DFT results

compound, symmetry, system, method, result
CoBrF(010) surface, "Pmn21, orthorhombic", -, r²SCAN+rVV10, ionisation energy 6.43 eV
GaNbWS5, P1, no spin, r²SCAN+rVV10, calculated E_gap 0.00 eV